DFT results

rev-vdW-DF2 run on reaction SiBr3I* → SiBr3* + I* on Si-terminated ZrSi2(021) (axes c < a < b) (remark: this method missed its lab check; the saddle is mainly another motion than the bond's breaking) finished: intrinsic activation energy of the surface step, from the adsorbed reactant = 0.07 eV, transition-state energy relative to the gas-phase reactant = -0.70 eV